Computed values

| formula | space group | system | method | remark | result |
|---|---|---|---|---|---|
| ordered Cd0.5Zn0.5Se0.25S0.75 | #5 | - | r2SCAN+D3(BJ) | - | one-third of the trace of the high-frequency dielectric tensor 5.746; static refractive index n(0) averaged over directions 2.397 |
| ordered RbBr0.75I0.25 | #65 | - | GAM | - | one-third of the trace of the high-frequency dielectric tensor 2.588; static refractive index n(0) averaged over directions 1.609 |
| Cs2PbBrI3 | #71 | +1.6% biaxial strain in the (001) plane | PBEsol | - | one-third of the trace of the high-frequency dielectric tensor 4.167; static refractive index n(0) averaged over directions 2.041 |
| Mg4Se3Te | Cm | - | EV93 | - | one-third of the trace of the high-frequency dielectric tensor 4.493; static refractive index n(0) averaged over directions 2.120 |
| Li2BeSiTe4 | #82 | at 6 GPa | SG4 | - | one-third of the trace of the high-frequency dielectric tensor 7.732; static refractive index n(0) averaged over directions 2.781 |
| ordered CaC2N2Se1.5S0.5 | #1 | - | PBEsol | - | one-third of the trace of the high-frequency dielectric tensor 4.189; static refractive index n(0) averaged over directions 2.047 |
| K2SiN2 | #139 | - | r2SCAN+D4 | doubtful | one-third of the trace of the high-frequency dielectric tensor 3.176; static refractive index n(0) averaged over directions 1.782 |
| ordered K2Se0.5Te0.5 | #166 | - | HLE16 | - | one-third of the trace of the high-frequency dielectric tensor 2.694; static refractive index n(0) averaged over directions 1.641 |
| MgCu2SiSe4 | #31 | +6.75% shear strain between [010] and [100] | PBEsol | doubtful | one-third of the trace of the high-frequency dielectric tensor 8.503; static refractive index n(0) averaged over directions 2.916 |
| strontium pyrotantalate | #63 | +1.12% shear strain between [100] and [001] | PBEsol | - | one-third of the trace of the high-frequency dielectric tensor 4.518; static refractive index n(0) averaged over directions 2.126 |
| SrPb3Se4 | #65 | on the lattice of SrPb3S4 | r2SCAN | doubtful | one-third of the trace of the high-frequency dielectric tensor 13.00; static refractive index n(0) averaged over directions 3.606 |
| ScNbO4 | C2/c | - | r2SCAN+D3(BJ)-ATM | - | one-third of the trace of the high-frequency dielectric tensor 5.158; static refractive index n(0) averaged over directions 2.271 |
| ScS2 | #12 | - | r2SCAN+D3(BJ) | - | one-third of the trace of the high-frequency dielectric tensor 8.011; static refractive index n(0) averaged over directions 2.830 |
| CsAg3Br4 | Pm-3m | - | LDA | doubtful | one-third of the trace of the high-frequency dielectric tensor 5.736; static refractive index n(0) averaged over directions 2.395 |
| Cs4TlBr5 | #79 | +0.5% biaxial strain in the (001) plane | HLE16 | - | one-third of the trace of the high-frequency dielectric tensor 2.247; static refractive index n(0) averaged over directions 1.499; optical anisotropy Δn (n_e − n_o) -0.002 |
| MgAl2Se2S2 | #3 | - | PBEsol | - | one-third of the trace of the high-frequency dielectric tensor 5.209; static refractive index n(0) averaged over directions 2.282 |
| CaCdOTe | P63mc | - | r2SCAN | doubtful | one-third of the trace of the high-frequency dielectric tensor 5.952; static refractive index n(0) averaged over directions 2.440 |
| AgBC4P2N2 | #35 | - | r2SCAN+D3(BJ) | - | one-third of the trace of the high-frequency dielectric tensor 3.051; static refractive index n(0) averaged over directions 1.747 |
| Mg3Zn3GeO8 | C2/m | - | SOGGA | - | one-third of the trace of the high-frequency dielectric tensor 3.896; static refractive index n(0) averaged over directions 1.974 |
| Rb2HfIBr5 | #107 | +1.5% shear strain between [110] and [001] | r2SCAN | - | one-third of the trace of the high-frequency dielectric tensor 3.249; static refractive index n(0) averaged over directions 1.802 |
| Sr3AsP | Pmmn | - | PBEsol | doubtful | one-third of the trace of the high-frequency dielectric tensor 8.695; static refractive index n(0) averaged over directions 2.949 |
| AgHBrI | Pm | - | r2SCAN | - | one-third of the trace of the high-frequency dielectric tensor 4.016; static refractive index n(0) averaged over directions 2.004 |
| RbLi2YCl6 | R-3 | at 6 GPa | BLYP | - | one-third of the trace of the high-frequency dielectric tensor 2.853; static refractive index n(0) averaged over directions 1.689; optical anisotropy Δn (n_e − n_o) -0.082 |
| Cs2ZnGeTe4 | #121 | - | PBEsol | doubtful | one-third of the trace of the high-frequency dielectric tensor 7.533; static refractive index n(0) averaged over directions 2.745 |